Relaxed structures from a DFT study of a Si dangling bond (backed by three Si, a centre of the Pb family) near the interface of SiO2 on Si0.75Ge0.25(110) strained to Si

They can include metastable forms and reference structures, such as a clean host or a free molecule. Learned potentials proposed many of the starting structures, and made any amorphous part.

A reaction's end (Ge24H8NO73Si128, net moment 1 μB), relaxed in r2SCAN:
234
Lattice="10.8886 0 0 0 11.5491 0 -0.1192 0.8476 31.2664" pbc="T T T"
Si 1.516 0.309 0.635
Si 7.958 2.146 0.649
Si 1.534 4.085 0.566
Si 7.991 6.06 0.649
Si 2.888 6.025 0.694
Si 1.488 7.886 0.67
Si 2.751 9.868 0.718
Si 2.924 2.189 0.788
Si 8.102 9.918 0.825
Si 6.66 0.198 0.868
Si 6.705 4.118 0.852
Si 6.738 8.02 0.858
Si 0.029 0.287 2.52
Si 9.52 2.185 2.469
Si 0.043 4.103 2.47
Si 9.52 6.007 2.479
Ge 0.039 7.934 2.585
Si 9.566 9.908 2.638
Si 4.054 6.031 2.726
Si 4.013 9.889 2.705
Si 5.373 0.231 2.796
Si 4.069 2.163 2.801
Ge 5.425 4.105 2.826
Ge 5.419 7.978 2.807
Si 8.186 2.175 4.48
Si 1.309 4.142 4.503
Si 8.223 6.026 4.509
Si 1.262 0.252 4.554
Si 6.809 0.272 4.631
Si 2.691 6.028 4.618
Si 1.322 7.924 4.623
Ge 2.668 9.882 4.646
Ge 8.207 9.885 4.617
Ge 2.636 2.18 4.658
Si 6.881 4.11 4.673
Si 6.846 7.927 4.685
Si -0.014 0.224 6.521
Ge 9.493 2.152 6.495
Ge 0.004 4.134 6.508
Si 4.105 6.023 6.518
Si 9.519 6.069 6.479
Si 5.481 0.237 6.574
Ge 4.101 2.189 6.602
Si 5.495 4.125 6.57
Si -0.001 7.958 6.561
Si 5.456 7.951 6.583
Si 4.105 9.879 6.574
Si 9.537 9.869 6.594
Ge 8.147 6.044 8.438
Ge 1.369 0.248 8.482
Si 6.817 0.245 8.502
Si 2.726 2.202 8.541
Si 8.15 2.171 8.485
Si 1.358 4.087 8.49
Si 6.8 4.083 8.506
Ge 2.741 6.029 8.488
Si 1.363 7.978 8.487
Si 6.772 7.99 8.536
Si 2.763 9.856 8.513
Si 8.172 9.878 8.512
Si 9.517 2.166 10.409
Si 0.014 4.062 10.419
Ge 9.575 6.044 10.412
Si 4.105 6.068 10.448
Si 0.046 8.001 10.446
Si 9.543 9.881 10.423
Si -0.007 11.8 10.45
Si 4.041 2.181 10.468
Ge 5.442 4.104 10.471
Si 5.454 7.969 10.492
Si 4.062 9.845 10.476
Ge 5.434 11.795 10.456
Si 8.161 2.171 12.34
Si 2.708 2.167 12.394
Si 1.35 4.084 12.356
Si 6.811 4.077 12.425
Ge 2.708 6.047 12.373
Ge 8.163 6.035 12.398
Si 1.335 8.001 12.416
Si 6.768 7.97 12.446
Si 2.741 9.873 12.429
Ge 8.185 9.878 12.396
Si 1.378 11.783 12.365
Si 6.801 11.818 12.415
Si 4.096 2.159 14.3
Ge 9.556 2.204 14.271
Si 0.041 4.14 14.302
Si 5.46 4.063 14.349
Si 9.568 6.045 14.312
Si 5.448 11.805 14.343
Ge 4.133 6.054 14.351
Si 0.003 7.962 14.356
Si 5.461 8.018 14.414
Si 9.519 9.846 14.38
Si 4.062 9.901 14.41
Ge 0.044 11.76 14.352
Si 2.787 2.154 16.236
Si 1.479 4.098 16.165
Ge 8.132 6.035 16.217
Ge 8.245 2.182 16.301
Si 6.778 4.078 16.283
Si 2.762 6.022 16.292
Si 8.123 9.891 16.27
Si 1.375 11.82 16.342
Si 6.799 11.806 16.264
Ge 1.334 7.96 16.378
Si 6.741 8.004 16.405
Si 2.747 9.905 16.401
Si 4.217 2.154 18.101
Si 0.229 4.188 18.09
Si 9.551 5.924 18.091
Si 9.713 2.318 18.212
Si 4.059 6.002 18.232
Si 9.435 9.948 18.188
Si 5.501 11.738 18.215
Si 5.48 4.121 18.257
Si 10.695 7.961 18.277
Si -0.012 11.786 18.259
Si 5.351 7.932 18.375
Si 4.029 9.933 18.402
O 8.667 2.733 19.427
O 8.622 5.484 19.391
H 2.361 1.296 19.479
O 1.166 4.314 19.505
N 3.021 2.081 19.57
H 2.414 2.914 19.618
O 6.407 4.073 19.632
O 3.152 6.042 19.619
O 8.544 10.104 19.578
O 0.944 11.576 19.623
O 6.44 11.729 19.576
O 6.146 7.66 19.819
O 3.17 10.24 19.811
Si 7.991 4.106 19.967
H 3.463 1.973 20.487
Si 1.955 5.384 20.465
Si 7.448 10.853 20.488
Si 0.261 7.917 20.553
Si 1.802 10.597 20.614
O 1 6.539 21.045
O 1.067 9.242 21.058
H 9.835 7.95 21.218
Si 6.144 8.178 21.345
O 6.676 9.708 21.334
O 8.284 4.112 21.533
O 8.112 11.888 21.538
O 2.558 4.529 21.694
O 2.017 11.482 21.945
O 4.66 8.201 22.016
O 7.021 7.202 22.319
O 3.123 2.123 22.571
O 4.993 3.982 22.617
Si 3.398 3.717 22.788
Si 7.735 0.826 23.033
O 6.634 2.004 23.038
Si 8.765 4.591 22.977
O 9.223 6.152 23.04
Si 2.126 0.98 23.175
O 10.018 3.713 23.467
Si 8.136 7.268 23.51
Si 6.128 3.408 23.646
Si 4.481 8.327 23.623
O 0.753 1.686 23.652
O 8.454 8.862 23.681
O 9.073 1.273 23.792
O 7.054 11.158 23.814
O 7.419 4.357 23.873
O 3.242 9.279 23.989
Si 10.252 2.286 24.202
O 4.146 6.853 24.232
O 2.961 4.044 24.312
O 5.855 8.913 24.262
Si 7.263 9.701 24.437
O 2.752 11.781 24.466
O 0.829 10.112 24.815
H 0.379 9.27 24.91
Si 2.429 10.269 24.983
O 5.372 3.264 25.079
O 7.855 6.843 25.068
Si 3.93 3.794 25.607
O 10.167 2.529 25.806
Si 3.641 6.697 25.77
O 2.037 6.952 25.864
O 7.626 9.908 25.997
O 10.322 7.156 26.133
O 9.114 4.877 26.345
O 4.039 5.235 26.341
Si 8.844 6.471 26.304
O 2.89 10.018 26.517
H 6.731 12.252 26.508
O 3.289 2.675 26.552
O 4.405 7.851 26.589
Si 0.836 7.026 26.945
Si 9.495 3.433 26.975
Si 6.804 10.884 27.02
O 5.331 10.286 27.189
Si 4.101 9.275 27.3
O 8.155 2.793 27.629
O 8.171 7.032 27.654
O 1.394 1.302 27.807
O 0.906 5.745 27.898
O 1.044 8.301 27.901
Si 2.672 2.268 27.98
O 10.503 3.577 28.234
O 7.502 10.86 28.475
O 9.887 12.019 28.564
O 2.202 3.622 28.74
O 9.713 9.417 28.722
Si 0.819 4.456 28.848
O 3.761 1.466 28.869
O 7.396 4.942 28.921
O 3.884 8.883 28.856
Si 7.473 3.343 28.998
Si 7.449 6.54 29.009
Si 0.56 12.117 28.98
O 5.951 2.822 29.074
O 5.944 7.142 29.085
Si 0.388 9.174 29.077
O 1.14 10.609 29.139
Si 8.962 10.799 29.117
Si 4.83 2.05 29.935
Si 4.792 7.982 29.864
O 8.328 2.902 30.315
O 8.341 6.964 30.306
O 0.685 1.326 30.405
O 0.574 4.865 30.39
O 0.51 8.499 30.535
O 3.804 6.974 30.66
O 8.899 10.889 30.722
O 5.553 0.891 30.796
H 3.574 10.732 30.842
O 4.027 3.041 30.929
O 5.543 8.993 30.873
H 5.616 5.015 30.997

A reaction's end (Ge24H8NO73Si128, net moment 1 μB), relaxed in r2SCAN:
234
Lattice="10.8886 0 0 0 11.5491 0 -0.1192 0.8476 31.2664" pbc="T T T"
Si 1.507 4.093 0.528
Si 1.499 0.322 0.613
Si 7.943 2.161 0.632
Si 7.976 6.078 0.643
Si 2.865 6.037 0.665
Si 1.467 7.901 0.655
Si 2.733 9.882 0.701
Si 2.904 2.204 0.766
Si 6.692 4.135 0.838
Si 6.724 8.038 0.844
Si 8.086 9.938 0.804
Si 6.642 0.216 0.854
Si 0.031 4.125 2.449
Si 0.016 0.309 2.502
Si 9.506 2.208 2.451
Si 9.508 6.03 2.468
Ge 0.027 7.956 2.575
Si 9.553 9.93 2.616
Si 4.034 6.051 2.701
Si 3.998 9.91 2.689
Si 5.356 0.254 2.78
Si 4.051 2.187 2.782
Ge 5.409 4.127 2.808
Ge 5.402 7.999 2.79
Si 1.251 0.279 4.538
Si 8.172 2.202 4.46
Si 1.297 4.168 4.483
Si 8.211 6.051 4.494
Si 6.796 0.299 4.612
Ge 2.625 2.208 4.643
Si 2.68 6.055 4.597
Si 1.313 7.952 4.61
Ge 2.657 9.911 4.632
Ge 8.195 9.912 4.595
Si 6.866 4.137 4.654
Si 6.835 7.954 4.666
Si -0.024 0.257 6.505
Ge 9.48 2.182 6.473
Ge -0.007 4.162 6.488
Si 4.095 6.054 6.498
Si 9.51 6.099 6.464
Si -0.013 7.991 6.548
Si 5.471 0.27 6.557
Ge 4.089 2.22 6.588
Si 5.483 4.156 6.552
Si 5.447 7.984 6.567
Si 4.095 9.911 6.558
Si 9.525 9.902 6.572
Ge 8.139 6.077 8.423
Ge 1.36 0.283 8.467
Si 6.807 0.282 8.485
Si 2.717 2.236 8.529
Si 8.142 2.205 8.461
Si 1.35 4.123 8.473
Si 6.791 4.117 8.487
Ge 2.732 6.066 8.468
Si 1.353 8.012 8.474
Si 6.766 8.022 8.52
Si 2.754 9.89 8.497
Si 8.162 9.914 8.491
Si -0.015 0.29 10.437
Ge 5.426 0.287 10.443
Si 9.506 2.206 10.388
Si 0.005 4.106 10.404
Si 4.098 6.106 10.421
Ge 9.559 6.081 10.399
Si 0.034 8.038 10.429
Si 9.531 9.92 10.407
Si 4.03 2.22 10.463
Ge 5.435 4.143 10.452
Si 5.45 8.007 10.475
Si 4.056 9.883 10.464
Si 8.156 2.217 12.319
Si 1.347 4.129 12.339
Ge 2.704 6.09 12.345
Si 2.701 2.211 12.395
Si 6.801 4.116 12.405
Ge 8.153 6.075 12.388
Si 1.331 8.041 12.401
Si 6.764 8.016 12.434
Si 2.729 9.922 12.411
Ge 8.18 9.923 12.378
Si 1.366 11.828 12.359
Si 6.795 11.86 12.402
Ge 9.562 2.261 14.238
Si 4.078 2.199 14.307
Si 5.45 4.099 14.326
Si 0.047 4.191 14.285
Ge 4.123 6.093 14.327
Si 9.555 6.091 14.309
Si -0.007 8.008 14.345
Ge 0.036 11.812 14.348
Si 5.435 11.847 14.324
Si 5.448 8.057 14.397
Si 4.05 9.943 14.383
Si 9.509 9.892 14.361
Si 1.494 4.141 16.147
Ge 8.116 6.074 16.213
Si 8.097 9.92 16.239
Si 6.8 11.849 16.229
Si 2.797 2.194 16.268
Ge 8.248 2.217 16.251
Si 6.773 4.109 16.254
Si 2.758 6.08 16.266
Si 1.36 11.885 16.347
Ge 1.324 8.011 16.362
Si 6.716 8.032 16.392
Si 2.725 9.97 16.364
Si 0.223 4.245 18.058
Si 9.554 5.997 18.081
Si 4.101 2.196 18.236
Si 9.71 2.377 18.18
Si 5.466 4.135 18.212
Si 4.067 6.03 18.203
Si 9.403 10.004 18.156
Si 10.696 8.033 18.265
Si -0.039 11.834 18.271
Si 5.872 0.662 18.353
Si 5.326 7.985 18.382
Si 4.024 10.006 18.352
H 6.938 1.621 18.769
O 8.764 2.862 19.441
O 8.646 5.59 19.405
O 1.098 4.351 19.486
O 8.496 10.141 19.531
N 3.075 1.999 19.598
O 6.438 4.151 19.559
O 3.146 6.014 19.575
O 6.045 11.141 19.633
H 2.273 2.599 19.728
O 3.155 10.344 19.709
O 0.771 11.522 19.669
O 6.119 7.683 19.823
Si 8.004 4.201 19.95
Si 1.949 5.37 20.436
H 3.475 1.747 20.491
Si 0.334 7.969 20.547
Si 7.348 10.707 20.504
Si 1.81 10.677 20.573
O 1.025 6.562 21.005
O 1.208 9.247 21.033
H 9.911 8.038 21.222
Si 6.145 8.088 21.385
O 7.891 11.929 21.414
O 8.221 4.184 21.526
O 6.864 9.528 21.486
O 2.528 4.539 21.689
O 2.035 11.512 21.932
O 4.647 8.199 22.012
O 6.953 7.073 22.378
O 3.133 2.14 22.637
O 4.981 4.027 22.62
Si 3.384 3.739 22.776
Si 7.664 0.836 22.954
O 6.569 2.009 23.045
Si 8.751 4.595 22.973
O 9.22 6.15 23.074
Si 2.123 0.99 23.174
O 10.013 3.708 23.42
Si 8.095 7.225 23.54
O 9.056 1.272 23.62
O 0.734 1.673 23.643
Si 6.103 3.428 23.646
Si 4.453 8.33 23.619
O 8.42 8.814 23.695
O 7.062 11.152 23.773
O 7.425 4.33 23.89
O 3.206 9.271 23.979
Si 10.213 2.267 24.133
O 4.13 6.858 24.235
O 2.947 4.098 24.301
O 5.821 8.928 24.259
Si 7.241 9.699 24.411
O 2.717 11.771 24.472
H 0.363 9.23 24.833
O 0.792 10.088 24.816
Si 2.392 10.26 24.973
O 5.35 3.294 25.083
O 7.808 6.811 25.097
Si 3.902 3.819 25.593
O 10.066 2.484 25.742
Si 3.623 6.706 25.772
O 2.02 6.97 25.865
O 7.595 9.925 25.973
O 10.301 7.153 26.118
O 9.11 4.867 26.342
Si 8.831 6.458 26.306
O 4.01 5.247 26.357
H 6.695 0.721 26.474
O 3.259 2.687 26.528
O 2.856 10.01 26.51
O 4.392 7.857 26.591
Si 9.468 3.405 26.936
Si 0.811 7.026 26.935
Si 6.774 10.904 26.989
O 5.301 10.306 27.175
Si 4.079 9.286 27.286
O 8.129 2.792 27.62
O 8.18 7.031 27.663
O 1.388 1.292 27.788
O 0.875 5.732 27.875
O 1.008 8.285 27.914
Si 2.658 2.269 27.956
O 10.503 3.535 28.18
O 7.477 10.89 28.445
O 9.871 12.03 28.54
O 2.184 3.615 28.731
O 9.679 9.43 28.71
O 3.751 1.475 28.849
Si 0.793 4.437 28.815
O 3.87 8.9 28.848
O 7.384 4.951 28.926
Si 7.46 3.352 28.987
Si 7.442 6.549 29.008
Si 0.544 12.119 28.959
O 5.937 2.837 29.072
O 5.939 7.157 29.082
Si 0.35 9.178 29.07
O 1.112 10.609 29.131
Si 8.934 10.819 29.09
Si 4.78 7.998 29.848
Si 4.812 2.06 29.919
O 8.319 2.91 30.303
O 8.333 6.975 30.306
O 0.666 1.332 30.386
O 0.538 4.849 30.36
O 0.463 8.52 30.539
O 3.792 6.986 30.644
O 8.869 10.917 30.697
O 5.532 0.902 30.787
H 3.559 10.746 30.828
O 4.011 3.051 30.915
O 5.525 9.008 30.864
H 5.6 5.035 30.986

A reaction's end (Ge24H8NO73Si128, net moment 1 μB), relaxed in HSE06:
234
Lattice="10.8886 0 0 0 11.5491 0 -0.1192 0.8476 31.2664" pbc="T T T"
Si 1.497 0.322 0.647
Si 1.51 4.097 0.561
Si 7.962 6.077 0.644
Si 7.933 2.167 0.656
Si 2.862 6.041 0.686
Si 1.465 7.902 0.67
Si 2.728 9.882 0.73
Si 2.901 2.204 0.792
Si 8.065 9.937 0.818
Si 6.63 0.221 0.87
Si 6.68 4.136 0.855
Si 6.708 8.034 0.854
Si 0 0.302 2.519
Si 9.495 2.202 2.47
Si 0.016 4.12 2.463
Si 9.491 6.021 2.473
Ge 0.01 7.949 2.581
Si 9.538 9.925 2.625
Si 4.025 6.046 2.72
Si 3.989 9.905 2.711
Si 5.346 0.247 2.797
Si 4.048 2.179 2.801
Ge 5.401 4.123 2.828
Ge 5.391 7.993 2.805
Si 1.233 0.266 4.549
Si 8.159 2.19 4.473
Si 1.282 4.16 4.492
Si 8.2 6.041 4.5
Si 6.785 0.287 4.625
Si 2.664 6.044 4.609
Si 1.296 7.938 4.618
Ge 2.64 9.898 4.648
Ge 8.183 9.9 4.607
Ge 2.606 2.196 4.652
Si 6.86 4.127 4.672
Si 6.824 7.94 4.679
Si 10.848 0.237 6.513
Ge 9.467 2.166 6.485
Ge -0.023 4.15 6.497
Si 4.081 6.039 6.504
Si 9.495 6.087 6.466
Si 5.458 0.252 6.565
Ge 4.078 2.205 6.592
Si 5.47 4.142 6.561
Si 5.431 7.966 6.573
Si 10.861 7.974 6.553
Si 4.084 9.894 6.569
Si 9.513 9.883 6.583
Ge 8.12 6.061 8.422
Ge 1.347 0.263 8.468
Si 6.795 0.26 8.488
Si 2.701 2.219 8.528
Si 8.124 2.186 8.47
Si 1.334 4.102 8.477
Si 6.775 4.097 8.492
Ge 2.716 6.046 8.473
Si 1.339 7.996 8.473
Si 6.746 8.007 8.523
Si 2.741 9.87 8.502
Si 8.147 9.893 8.497
Si 9.494 2.183 10.389
Si -0.011 4.077 10.4
Si 4.084 6.087 10.428
Ge 9.555 6.062 10.39
Si 0.022 8.021 10.427
Si 9.519 9.899 10.403
Si -0.033 11.816 10.431
Ge 5.408 11.81 10.439
Si 4.016 2.197 10.451
Ge 5.415 4.12 10.454
Si 5.431 7.986 10.476
Si 4.04 9.859 10.461
Si 8.137 2.189 12.313
Si 1.327 4.1 12.333
Ge 2.682 6.067 12.349
Si 1.356 11.798 12.34
Si 2.681 2.183 12.371
Si 6.789 4.094 12.402
Ge 8.141 6.054 12.373
Si 1.309 8.022 12.394
Si 6.743 7.989 12.427
Si 2.717 9.89 12.409
Ge 8.163 9.895 12.375
Si 6.779 11.838 12.393
Ge 9.538 2.224 14.237
Si 4.076 2.176 14.266
Si 5.434 4.078 14.318
Si 0.02 4.161 14.277
Ge 4.116 6.074 14.323
Si 9.55 6.065 14.284
Si -0.022 7.982 14.332
Ge 0.02 11.777 14.323
Si 5.424 11.824 14.316
Si 5.439 8.041 14.392
Si 4.043 9.921 14.385
Si 9.496 9.862 14.36
Si 1.464 4.117 16.131
Si 2.768 2.171 16.196
Si 6.757 4.093 16.241
Ge 8.105 6.056 16.179
Si 8.095 9.912 16.244
Si 6.773 11.826 16.232
Ge 8.226 2.199 16.264
Si 2.744 6.042 16.262
Ge 1.311 7.98 16.348
Si 1.356 11.839 16.306
Si 6.713 8.027 16.381
Si 2.726 9.925 16.367
Si 4.198 2.17 18.06
Si 0.211 4.212 18.053
Si 9.527 5.941 18.05
Si 9.696 2.341 18.172
Si 5.466 4.133 18.212
Si 4.046 6.011 18.198
Si 10.661 7.981 18.234
Si 9.411 9.975 18.157
Si -0.03 11.809 18.22
Si 5.476 11.751 18.182
Si 5.322 7.949 18.352
Si 4.003 9.952 18.37
O 8.603 5.494 19.348
H 2.34 1.323 19.432
O 8.664 2.751 19.394
N 2.997 2.109 19.517
O 1.148 4.331 19.465
O 8.531 10.142 19.549
O 6.413 11.737 19.54
H 2.391 2.941 19.555
O 6.398 4.077 19.579
O 3.145 6.028 19.585
O 0.93 11.611 19.579
O 6.108 7.683 19.798
O 3.139 10.264 19.771
Si 7.977 4.118 19.925
H 3.435 2.011 20.435
Si 1.937 5.397 20.429
Si 0.241 7.935 20.505
Si 7.424 10.874 20.457
Si 1.772 10.623 20.572
O 0.994 6.566 20.989
O 1.033 9.268 20.999
H 9.822 7.955 21.181
Si 6.124 8.198 21.322
O 6.663 9.722 21.298
O 8.261 4.131 21.49
O 8.071 11.912 21.513
O 2.518 4.551 21.672
O 1.966 11.494 21.915
O 4.647 8.227 22.003
O 7 7.226 22.296
O 3.053 2.139 22.53
O 4.943 3.971 22.586
Si 3.348 3.724 22.76
Si 8.72 4.602 22.941
Si 7.695 0.833 23.011
O 6.596 2.01 23.024
O 9.185 6.158 23.013
Si 2.07 0.992 23.144
O 9.959 3.714 23.445
Si 8.11 7.278 23.492
O 0.698 1.69 23.629
Si 6.083 3.415 23.614
Si 4.464 8.348 23.607
O 8.434 8.869 23.664
O 9.028 1.275 23.779
O 7.364 4.378 23.82
O 7.019 11.158 23.779
O 3.242 9.318 23.969
Si 10.201 2.294 24.184
O 4.099 6.883 24.212
O 5.844 8.91 24.25
O 2.925 4.047 24.286
Si 7.244 9.711 24.414
O 2.711 11.805 24.432
O 0.823 10.112 24.804
H 0.387 9.265 24.89
Si 2.418 10.295 24.963
O 5.335 3.281 25.051
O 7.842 6.853 25.051
Si 3.895 3.809 25.578
O 10.119 2.545 25.785
Si 3.603 6.716 25.75
O 2.002 6.965 25.861
O 7.612 9.937 25.967
O 10.294 7.157 26.141
O 9.073 4.887 26.336
O 4.005 5.251 26.303
Si 8.814 6.481 26.297
H 6.693 0.719 26.481
O 3.26 2.696 26.534
O 2.893 10.049 26.493
O 4.369 7.862 26.572
Si 0.808 7.046 26.948
Si 9.468 3.45 26.964
Si 6.79 10.903 26.994
O 5.33 10.283 27.177
Si 4.089 9.289 27.282
O 8.141 2.811 27.643
O 8.134 7.039 27.643
O 1.386 1.319 27.818
O 0.891 5.781 27.916
O 1.013 8.328 27.89
Si 2.658 2.294 27.968
O 10.494 3.606 28.204
O 7.502 10.892 28.439
O 9.883 12.037 28.575
O 2.185 3.648 28.719
O 9.697 9.442 28.73
Si 0.803 4.476 28.838
O 3.874 8.898 28.838
O 3.758 1.506 28.851
O 7.378 4.96 28.927
Si 7.461 3.365 29.01
Si 7.421 6.555 29.006
Si 0.554 12.131 28.988
O 5.941 2.848 29.093
O 5.916 7.149 29.083
Si 0.37 9.196 29.076
O 1.128 10.624 29.14
Si 8.944 10.824 29.111
Si 4.809 2.078 29.937
Si 4.767 7.996 29.855
O 8.312 2.932 30.328
O 8.308 6.982 30.302
O 0.678 1.331 30.415
O 0.56 4.863 30.385
O 0.498 8.522 30.531
O 3.773 6.999 30.652
O 8.845 10.911 30.71
O 5.521 0.92 30.802
O 3.993 3.058 30.926
O 5.52 9 30.866
H 3.554 10.748 30.858
H 5.589 5.027 31.003

A reaction's end (Ge24H8NO73Si128, net moment 1 μB), relaxed in HSE06:
234
Lattice="10.8886 0 0 0 11.5491 0 -0.1192 0.8476 31.2664" pbc="T T T"
Si 1.502 0.323 0.638
Si 1.512 4.096 0.553
Si 7.971 6.082 0.64
Si 7.939 2.169 0.652
Si 2.865 6.04 0.682
Si 1.47 7.904 0.665
Si 2.734 9.884 0.723
Si 2.905 2.206 0.787
Si 8.069 9.942 0.811
Si 6.634 0.226 0.867
Si 6.689 4.14 0.851
Si 6.714 8.038 0.852
Si 0.008 0.308 2.514
Si 9.502 2.208 2.467
Si 0.022 4.126 2.46
Si 9.499 6.027 2.47
Ge 0.019 7.955 2.579
Si 9.545 9.93 2.619
Si 4.03 6.051 2.716
Si 3.995 9.91 2.706
Si 5.352 0.252 2.794
Si 4.054 2.185 2.796
Ge 5.408 4.129 2.823
Ge 5.397 7.997 2.803
Si 1.24 0.274 4.545
Si 8.166 2.198 4.469
Si 1.289 4.167 4.489
Si 8.208 6.048 4.495
Si 6.792 0.295 4.621
Ge 2.615 2.204 4.647
Si 2.672 6.052 4.605
Si 1.305 7.947 4.615
Ge 2.649 9.907 4.643
Ge 8.191 9.908 4.601
Si 6.867 4.135 4.666
Si 6.833 7.948 4.676
Si 10.856 0.247 6.51
Ge 9.473 2.173 6.48
Ge -0.015 4.156 6.494
Si 4.09 6.048 6.501
Si 9.504 6.095 6.463
Si 5.466 0.262 6.56
Ge 4.085 2.213 6.587
Si 5.478 4.15 6.556
Si -0.02 7.985 6.551
Si 5.441 7.976 6.57
Si 4.092 9.904 6.562
Si 9.519 9.893 6.579
Ge 8.129 6.069 8.418
Ge 1.353 0.272 8.468
Si 6.8 0.27 8.486
Si 2.709 2.227 8.524
Si 8.132 2.194 8.466
Si 1.343 4.112 8.476
Si 6.782 4.106 8.49
Ge 2.725 6.056 8.469
Si 1.347 8.004 8.472
Si 6.755 8.014 8.522
Si 2.748 9.879 8.495
Si 8.153 9.904 8.493
Si 9.497 2.192 10.388
Si -0.005 4.089 10.401
Si 4.086 6.093 10.424
Ge 9.557 6.07 10.388
Si 0.029 8.029 10.423
Si 9.524 9.908 10.406
Si -0.025 11.827 10.436
Ge 5.414 11.82 10.438
Si 4.018 2.207 10.452
Ge 5.425 4.13 10.453
Si 5.438 7.994 10.474
Si 4.044 9.867 10.459
Si 8.146 2.197 12.315
Si 1.324 4.106 12.341
Ge 2.68 6.07 12.343
Si 2.684 2.195 12.373
Si 6.8 4.103 12.4
Ge 8.149 6.062 12.373
Si 1.316 8.03 12.397
Si 6.756 8 12.428
Si 2.716 9.906 12.401
Ge 8.176 9.908 12.38
Si 1.355 11.811 12.358
Si 6.788 11.842 12.394
Si 4.082 2.191 14.257
Ge 9.533 2.222 14.251
Si 5.445 4.088 14.312
Si 0.017 4.161 14.287
Ge 4.104 6.072 14.321
Si 9.542 6.074 14.297
Si -0.018 7.987 14.342
Si 5.424 11.832 14.306
Si 5.432 8.037 14.381
Si 4.042 9.923 14.361
Si 9.497 9.868 14.373
Ge 0.033 11.788 14.362
Si 1.473 4.108 16.135
Si 2.833 2.21 16.217
Si 6.757 4.102 16.247
Ge 8.094 6.067 16.19
Si 8.063 9.895 16.234
Si 6.758 11.821 16.237
Ge 8.201 2.192 16.262
Si 2.735 6.046 16.261
Si 2.731 9.908 16.343
Ge 1.308 7.979 16.352
Si 6.676 8.016 16.386
Si 1.442 11.869 16.471
H 2.015 0.549 17.944
Si 0.198 4.195 18.049
Si 9.54 5.954 18.05
Si 4.142 2.189 18.193
Si 9.668 2.332 18.168
Si 5.463 4.12 18.21
Si 4.039 5.99 18.2
Si 9.362 9.947 18.154
Si 5.449 11.792 18.185
Si 10.677 7.994 18.254
Si 10.785 11.786 18.303
Si 5.268 7.958 18.375
Si 3.971 9.983 18.365
O 8.644 2.778 19.379
O 8.631 5.521 19.357
N 3.083 2.032 19.541
O 1.062 4.31 19.477
O 8.476 10.073 19.544
O 6.407 11.72 19.528
O 6.407 4.14 19.571
O 3.103 5.967 19.558
H 2.313 2.669 19.675
O 3.031 10.276 19.702
O 0.637 11.46 19.735
O 6.08 7.681 19.803
Si 7.978 4.151 19.924
H 3.444 1.718 20.429
Si 1.91 5.332 20.424
Si 0.28 7.92 20.544
Si 7.398 10.851 20.454
Si 1.717 10.62 20.599
O 0.984 6.52 20.987
O 1.117 9.198 21.081
H 9.84 7.958 21.179
Si 6.099 8.191 21.33
O 6.624 9.719 21.31
O 8.269 4.142 21.487
O 8.064 11.887 21.5
O 2.485 4.51 21.68
O 1.968 11.473 21.942
O 4.622 8.213 22.009
O 6.984 7.222 22.301
O 3.076 2.107 22.602
O 4.938 3.972 22.576
Si 3.345 3.697 22.751
Si 8.719 4.605 22.942
Si 7.691 0.83 22.993
O 6.6 2.013 23
O 9.178 6.163 23.018
Si 2.065 0.972 23.164
O 9.955 3.717 23.451
Si 8.097 7.278 23.493
O 0.691 1.684 23.635
Si 6.078 3.413 23.597
Si 4.447 8.34 23.613
O 8.416 8.869 23.663
O 9.023 1.274 23.761
O 7.359 4.377 23.813
O 7.011 11.164 23.777
O 3.216 9.293 23.986
Si 10.195 2.289 24.175
O 4.109 6.873 24.225
O 5.825 8.919 24.248
O 2.933 4.062 24.279
Si 7.227 9.716 24.408
O 2.669 11.777 24.47
H 0.386 9.193 24.831
O 0.795 10.057 24.845
O 5.338 3.271 25.04
Si 2.39 10.264 24.981
O 7.836 6.853 25.055
Si 3.899 3.804 25.564
O 10.106 2.534 25.781
Si 3.611 6.702 25.76
O 2.01 6.956 25.872
O 7.594 9.938 25.964
O 10.297 7.151 26.137
O 9.071 4.885 26.339
O 4.014 5.237 26.312
Si 8.816 6.479 26.292
H 6.668 0.719 26.483
O 3.264 2.692 26.526
O 2.881 10.024 26.51
O 4.375 7.846 26.59
Si 0.809 7.04 26.948
Si 9.466 3.444 26.957
Si 6.776 10.902 26.992
O 5.32 10.275 27.196
Si 4.084 9.275 27.29
O 8.139 2.81 27.644
O 8.143 7.039 27.645
O 1.394 1.311 27.816
O 0.884 5.775 27.918
O 1.008 8.316 27.901
Si 2.663 2.291 27.957
O 10.493 3.595 28.2
O 7.5 10.898 28.434
O 9.886 12.038 28.57
O 2.185 3.641 28.716
O 9.693 9.442 28.732
O 3.762 1.508 28.85
Si 0.801 4.466 28.832
O 3.87 8.887 28.849
O 7.391 4.962 28.94
Si 7.467 3.367 29.01
Si 7.434 6.558 29.006
Si 0.557 12.128 28.982
O 5.946 2.855 29.099
O 5.928 7.15 29.093
Si 0.365 9.193 29.076
O 1.125 10.621 29.145
Si 8.943 10.828 29.102
Si 4.812 2.082 29.933
Si 4.773 7.992 29.857
O 8.319 2.929 30.328
O 8.32 6.988 30.304
O 0.679 1.33 30.412
O 0.56 4.853 30.382
O 0.491 8.525 30.537
O 3.787 6.989 30.66
O 8.845 10.919 30.704
O 5.522 0.925 30.804
O 3.998 3.063 30.926
O 5.52 9 30.871
H 3.563 10.751 30.854
H 5.594 5.03 31.003
